First-principles data

| formula | system | theory | remark | result |
|---|---|---|---|---|
| SiO2 on Si(001) (model 3) | Si atom (bonded to 1 H at 1.48 Å and 3 Si at 2.34 to 2.35 Å; bonded to the added H; 5.0 Å into the Si from the interface) at a Si vacancy with added 4 H (charge 0; 3.4 Å into the Si from the interface) in a stack | r2SCAN ΔSCF on HSE06 geometries | atoms' shifts narrowly missed their lab check; one small model of the interface; the frozen core made Si's shifts 12% too large in test molecules | Si 2p binding energy shift with respect to the average in the interior of defect-free silicon -0.04 eV |
| orthorhombic Hf0.5Zr0.5O2(100)/amorphous SiO2 stack | Si atom (bonded to 4 O at 1.58 to 1.69 Å; 3.2 Å from the defect's centre; 1.0 Å into the amorphous SiO2 from the interface) at an O vacancy with added Cl (charge +3; 0.5 Å into the amorphous SiO2 from the interface) in a stack | r2SCAN ΔSCF on HSE06 geometries | atoms' shifts narrowly missed their lab check; one small model of the interface; the alloy is an ordered stand-in; the frozen core made Si's shifts 12% too large in test molecules | Si 2p core-level shift with respect to the mean binding energy in the interior of a-SiO2 without the defect 1.02 eV |